Calculated properties

amorphous InGaZnO4, O atom (bonded to 2 In, 1 Ga and 1 Zn at 1.80 to 2.37 Å), defect-free, quenched sample 7 by LAK on r2SCAN geometries (remark: such values missed their lab check; a learned potential made the glass; the sign means little, as η is near 1) → quadrupole coupling C_Q of ¹⁷O -3.41 MHz